Relaxed structures from a DFT study of RuO4 adsorbed on Ru(0001) precovered with 5.9 CO per nm²

They can include metastable forms and reference structures, such as a clean host or a free molecule. Learned potentials proposed many of the starting structures, and made any amorphous part.

A slab (C6O10Ru65), relaxed in rev-vdW-DF2 with the first 32 atoms held:
81
Lattice="10.8425 0 0 -5.4212 9.3898 0 0 0 22.5" pbc="T T F"
Ru 0 1.565 6
Ru 2.711 1.565 6
Ru 5.421 1.565 6
Ru 8.132 1.565 6
Ru -1.355 3.912 6
Ru 1.355 3.912 6
Ru 4.066 3.912 6
Ru 6.777 3.912 6
Ru -2.711 6.26 6
Ru 0 6.26 6
Ru 2.711 6.26 6
Ru 5.421 6.26 6
Ru -4.066 8.607 6
Ru -1.355 8.607 6
Ru 1.355 8.607 6
Ru 4.066 8.607 6
Ru 1.355 0.783 8.138
Ru 4.066 0.783 8.138
Ru 6.777 0.783 8.138
Ru 9.487 0.783 8.138
Ru 0 3.13 8.138
Ru 2.711 3.13 8.138
Ru 5.421 3.13 8.138
Ru 8.132 3.13 8.138
Ru -1.355 5.477 8.138
Ru 1.355 5.477 8.138
Ru 4.066 5.477 8.138
Ru 6.777 5.477 8.138
Ru -2.711 7.825 8.138
Ru 0 7.825 8.138
Ru 2.711 7.825 8.138
Ru 5.421 7.825 8.138
Ru 2.728 1.567 10.232
Ru -2.721 6.269 10.248
Ru 0.007 6.256 10.238
Ru -1.352 8.612 10.248
Ru 5.415 1.545 10.261
Ru -0.007 1.564 10.26
Ru 8.137 1.581 10.255
Ru -1.365 3.91 10.278
Ru 1.379 3.918 10.301
Ru 4.066 3.913 10.257
Ru 6.788 3.932 10.259
Ru 5.447 6.247 10.25
Ru 2.708 6.263 10.27
Ru -4.083 8.586 10.265
Ru 1.365 8.614 10.253
Ru 4.076 8.585 10.255
Ru 1.416 0.795 12.328
Ru 4.073 0.796 12.308
Ru 6.778 0.759 12.295
Ru 2.678 7.853 12.297
Ru 5.451 3.085 12.406
Ru 8.176 3.067 12.388
Ru 0.011 3.327 12.38
Ru -1.403 5.498 12.382
Ru 1.375 5.505 12.351
Ru 4.042 5.464 12.432
Ru 6.783 5.488 12.366
Ru 0.033 7.841 12.427
Ru -2.722 7.873 12.404
Ru 5.405 7.89 12.45
Ru 9.387 0.698 12.475
Ru 2.702 3.123 12.478
C 5.348 6.183 13.84
C 2.874 4.727 13.937
O 2.05 1.7 13.962
O 8.793 1.915 13.981
O 4.799 9.063 14.028
Ru 0.005 1.664 14.229
C 5.595 2.921 14.302
O 0.126 3.53 14.313
C -1.779 5.377 14.26
C 0.294 7.904 14.304
C -2.871 8.169 14.281
O 5.55 6.186 15.009
O 2.693 4.754 15.1
O 5.677 2.82 15.447
O -1.998 5.323 15.39
O 0.443 7.937 15.45
O -2.961 8.359 15.414

A slab (C6O10Ru65), relaxed in rev-vdW-DF2 with the first 32 atoms held:
81
Lattice="10.8425 0 0 -5.4212 9.3898 0 0 0 27.5" pbc="T T F"
Ru 0 1.565 6
Ru 2.711 1.565 6
Ru 5.421 1.565 6
Ru 8.132 1.565 6
Ru -1.355 3.912 6
Ru 1.355 3.912 6
Ru 4.066 3.912 6
Ru 6.777 3.912 6
Ru -2.711 6.26 6
Ru 0 6.26 6
Ru 2.711 6.26 6
Ru 5.421 6.26 6
Ru -4.066 8.607 6
Ru -1.355 8.607 6
Ru 1.355 8.607 6
Ru 4.066 8.607 6
Ru 1.355 0.783 8.138
Ru 4.066 0.783 8.138
Ru 6.777 0.783 8.138
Ru 9.487 0.783 8.138
Ru 0 3.13 8.138
Ru 2.711 3.13 8.138
Ru 5.421 3.13 8.138
Ru 8.132 3.13 8.138
Ru -1.355 5.477 8.138
Ru 1.355 5.477 8.138
Ru 4.066 5.477 8.138
Ru 6.777 5.477 8.138
Ru -2.711 7.825 8.138
Ru 0 7.825 8.138
Ru 2.711 7.825 8.138
Ru 5.421 7.825 8.138
Ru 2.728 1.567 10.232
Ru -2.721 6.269 10.248
Ru 0.007 6.256 10.237
Ru -1.352 8.612 10.248
Ru 5.415 1.545 10.261
Ru -0.007 1.564 10.261
Ru 8.137 1.581 10.255
Ru -1.365 3.909 10.278
Ru 1.379 3.918 10.301
Ru 4.066 3.913 10.257
Ru 6.788 3.932 10.259
Ru 5.447 6.247 10.25
Ru 2.708 6.263 10.269
Ru -4.083 8.586 10.265
Ru 1.365 8.614 10.253
Ru 4.076 8.585 10.255
Ru 1.416 0.795 12.328
Ru 4.072 0.796 12.308
Ru 6.778 0.759 12.295
Ru 1.375 5.505 12.35
Ru 2.678 7.853 12.297
Ru 5.451 3.086 12.406
Ru 8.176 3.067 12.389
Ru 0.011 3.327 12.38
Ru -1.403 5.498 12.382
Ru 4.042 5.465 12.432
Ru 6.783 5.488 12.366
Ru 0.032 7.842 12.427
Ru -2.722 7.873 12.404
Ru 5.405 7.89 12.449
Ru 9.387 0.698 12.475
Ru 2.701 3.124 12.478
C 5.348 6.183 13.84
C 2.877 4.723 13.937
O 2.051 1.701 13.962
O 8.793 1.914 13.981
O 4.799 9.063 14.028
Ru 0.005 1.664 14.228
C 5.596 2.925 14.302
O 0.126 3.53 14.313
C -1.783 5.375 14.26
C 0.294 7.905 14.304
C -2.871 8.169 14.282
O 5.55 6.187 15.009
O 2.697 4.751 15.101
O 5.678 2.826 15.447
O -2.004 5.319 15.389
O 0.444 7.939 15.45
O -2.961 8.359 15.414

A slab (C6O6Ru64), relaxed in rev-vdW-DF2 with the first 32 atoms held:
76
Lattice="10.8425 0 0 -5.4212 9.3898 0 0 0 27.5" pbc="T T F"
Ru 0 1.565 6
Ru 2.711 1.565 6
Ru 5.421 1.565 6
Ru 8.132 1.565 6
Ru -1.355 3.912 6
Ru 1.355 3.912 6
Ru 4.066 3.912 6
Ru 6.777 3.912 6
Ru -2.711 6.26 6
Ru 0 6.26 6
Ru 2.711 6.26 6
Ru 5.421 6.26 6
Ru -4.066 8.607 6
Ru -1.355 8.607 6
Ru 1.355 8.607 6
Ru 4.066 8.607 6
Ru 1.355 0.783 8.138
Ru 4.066 0.783 8.138
Ru 6.777 0.783 8.138
Ru 9.487 0.783 8.138
Ru 0 3.13 8.138
Ru 2.711 3.13 8.138
Ru 5.421 3.13 8.138
Ru 8.132 3.13 8.138
Ru -1.355 5.477 8.138
Ru 1.355 5.477 8.138
Ru 4.066 5.477 8.138
Ru 6.777 5.477 8.138
Ru -2.711 7.825 8.138
Ru 0 7.825 8.138
Ru 2.711 7.825 8.138
Ru 5.421 7.825 8.138
Ru 0.006 6.253 10.229
Ru -1.351 8.609 10.25
Ru 5.419 1.541 10.252
Ru 0.01 1.562 10.275
Ru 2.727 1.554 10.268
Ru 8.127 1.567 10.27
Ru -1.355 3.898 10.257
Ru 1.363 3.92 10.282
Ru 4.067 3.909 10.251
Ru 6.783 3.925 10.25
Ru -2.714 6.261 10.251
Ru 2.7 6.254 10.269
Ru 5.446 6.251 10.25
Ru -4.071 8.607 10.262
Ru 1.364 8.609 10.27
Ru 4.073 8.586 10.277
Ru 1.339 0.799 12.32
Ru 4.065 0.79 12.323
Ru 6.811 0.784 12.318
Ru 9.485 0.777 12.322
Ru -0.004 3.101 12.317
Ru 8.136 3.113 12.316
Ru 2.724 7.878 12.321
Ru 2.685 3.099 12.353
Ru 5.438 3.083 12.426
Ru -1.362 5.43 12.411
Ru 1.36 5.451 12.374
Ru 6.787 5.468 12.382
Ru 0.042 7.843 12.422
Ru -2.723 7.856 12.412
Ru 5.409 7.867 12.373
Ru 4.039 5.465 12.464
C 5.348 6.174 13.831
C 2.743 4.949 13.927
C 5.523 2.893 14.315
C -1.393 5.206 14.296
C 0.406 7.937 14.281
C -2.788 8.141 14.291
O 5.546 6.328 14.993
O 2.572 4.785 15.084
O -1.418 5.085 15.445
O 0.608 7.99 15.419
O -2.804 8.299 15.435
O 5.566 2.796 15.464
